r²SCAN+rVV10 predicts that Hg₅Cd₅Te₂S₈ (C2) has a modulus of rigidity of 14 GPa and a Young's modulus E of 40 GPa.
r²SCAN gives Cu2Mn4TeSe6S (R-3m) a modulus of rigidity of 22 GPa and a Young's modulus E of 60 GPa.
r²SCAN+rVV10 predicts that TeSe3O (P1) has a modulus of rigidity of 11 GPa and a Young's modulus E of 26 GPa.
r²SCAN+rVV10 gives Rb2Ni9In11 (R-3m) a modulus of rigidity of 31 GPa and a Young's modulus E of 75 GPa.
r²SCAN predicts that Sc₃Ti₂Ge₃ (P6₃/mcm) has a modulus of rigidity of 79 GPa and a Young's modulus E of 188 GPa.
r²SCAN predicts that AgPbZn₂(AsO₄)₃ (C2/c) has a modulus of rigidity of 31 GPa and a Young's modulus E of 84 GPa.
r²SCAN+U predicts that Mn₇O₈ (Fm3̄m) has a modulus of rigidity of 65 GPa and a Young's modulus E of 169 GPa.
r²SCAN+U gives FeTa2O6 (P42/mnm) a modulus of rigidity of 88 GPa and a Young's modulus E of 231 GPa.
r²SCAN predicts that Pb₂ZnSeF₄ (Pmn2₁) has a modulus of rigidity of 21 GPa and a Young's modulus E of 57 GPa.
r²SCAN gives Ti₁₃Mo₆N₂₁ (P3̄1m) a modulus of rigidity of 177 GPa and a Young's modulus E of 437 GPa.
r²SCAN gives HfZr₂As₃ (I4/mmm) a modulus of rigidity of 67 GPa and a Young's modulus E of 171 GPa.
r²SCAN gives ScZr2N (P-3m1) a modulus of rigidity of 48 GPa and a Young's modulus E of 125 GPa.
r²SCAN gives KAg₃GaTa₃O₁₂ (P2₁/m) a modulus of rigidity of 92 GPa and a Young's modulus E of 239 GPa.
r²SCAN gives Y5Ta2O12 (C2/m) a modulus of rigidity of 74 GPa and a Young's modulus E of 192 GPa.
r²SCAN predicts that La₂RuPtAl₂ (Pmc2₁) has a modulus of rigidity of 21 GPa and a Young's modulus E of 58 GPa.
r²SCAN gives Sn₉Bi₆OSe₂ (Cm) a modulus of rigidity of 13 GPa and a Young's modulus E of 33 GPa.